Calculated properties

At the r²SCAN level, a (101) slab of tetragonal ordered Hf₂Ge₀.₅Si₀.₅ (P4/mcc) (4.1 Å thick layer) shows a work function of 3.7 eV. According to r²SCAN, a (110) slab of tetragonal AuTa₈ (I4/mmm) (6.8 Å thick layer) has a work function of 4.7 eV. According to GGA-PBEsol, the (11-20) surface of HfTa3C2As2 (P3m1) (5.0 Å film) has a work function of 4.2 eV. At the HSE level, a (010) slab of monoclinic GaAu₂Mg₃Ca₂ (Cm) (10.9 Å thick layer) shows a work function of 3.3 eV. According to HSE, a (001) slab of tetragonal Ni₄TiP₂ (P4₂/mnm) (5.3 Å thick layer) has a work function of 4.6 eV. According to HSE, a (101̄1) slab of rhombohedral Ni₈Ta₅ (R3̄m) (8.1 Å thick layer) has a work function of 4.6 eV. According to HSE, the (311) surface of Au3Cu (Pm-3m) (3.6 Å film) has a work function of 4.7 eV. According to r²SCAN, a (101̄0) slab of rhombohedral AlPt₂Ba₂ (R3̄m) (5.0 Å thick layer) (remark: doubtful: the cells may differ in a second way, such as a distortion that only some of them made, so their differences needn't come from the stated change) has a work function of 2.6 eV.